According to r²SCAN, HfMoAs (space group #189) has a B<sub>0</sub> of 196 GPa.

At the r²SCAN level, YMg<sub>3</sub>Pd (space group #11) (remark: metallic, and in good metals electrons carry most of the heat) shows a B/G of 2.56, a speed of sound (longitudinal) of 4.54 km s⁻¹, a shear-wave speed c<sub>s</sub> of 2.30 km s⁻¹, a mean sound speed of 2.58 km s⁻¹, a Debye temperature T<sub>D</sub> of 273 K and a minimum lattice thermal conductivity κ<sub>min</sub> of 0.64 W/(m K).

At the r²SCAN level, LaRh2Ge (space group Cmcm) shows a ρλ product along the least favorable axis of 32.7 ×10⁻¹⁶ Ω m².

At the r2SCAN+rVV10 level, Bi<sub>2</sub>Te<sub>2</sub>BrCl (space group #156) shows a theoretical E<sub>g</sub> of 1.44 eV.